| Formula | Symmetry | System | Method | Calculated band gap Eg [eV] |
|---|---|---|---|---|
| Zn₄SSeTe₂ | Cm, monoclinic | +3% uniaxial strain along [010], other dimensions held | DD-r2SCANH | 1.5 |
| GaZn₂Ge | R3m, rhombohedral | - | r2SCAN+SOC | 0.0 |